DFT results

We ran MACE-MPA-0 (machine-learned potential) on intermetallic LaY4Ag (P4/mmm) and found that its incompressibility is 40 GPa.
When intermetallic TiVIn (I4mm) is calculated with DFT-HSE06, the incompressibility is 106 GPa.
We ran DFT-PBEsol on intermetallic MnCoPtGa (F-43m) and found that its incompressibility is 206 GPa.
When intermetallic TaCo6Al5 (Cmmm) is calculated with DFT-r2SCAN (remark: doubtful), the incompressibility is 190 GPa.
When TiNbCN (P-6m2) is calculated with DFT-HSE06, the incompressibility is 252 GPa.
When Ti6HfCN6 (R3m) is calculated with PET-OMat-S (machine-learned potential), the incompressibility is 263 GPa.
We ran PET-OMAD-S (machine-learned potential) on YScNb3C4 (yttrium scandium niobium carbide) (Cm) and found that its incompressibility is 173 GPa.
When BaCaZnAs2 (barium calcium zinc arsenide) (Cmc21) is calculated with PET-MAD-S 1.6 (machine-learned potential), the incompressibility is 47 GPa.